First-principles data

We ran RPBE on Cl at the Σ17 (410)[001] symmetric tilt grain boundary in fcc Cu (solute coverage 1.26 atoms/nm²) (remark: the same calculation in r2SCAN missed its lab check) and found that its segregation energy from its most stable site in bulk Cu (negative if bound) (most stable site) is -1.10 eV.